bare NiAl(110), surface Al atom (bonded to 6 Ni and 4 Al, and to B of the adsorbate; 0.1 Å above the adsorbate-free surface's top heavy atom) beside intact adsorbed BH3, coverage 1.08 per nm² by r²SCAN+rVV10 → length of the shortest aluminum–nickel bond 2.43 Å, distance from Al to its farthest bonded Ni neighbor 2.58 Å, minimum bond distance r_min(Al–Al) 2.82 Å, Al-Al bond length (max) 3.00 Å, bond length between surface Al and adsorbate B 2.21 Å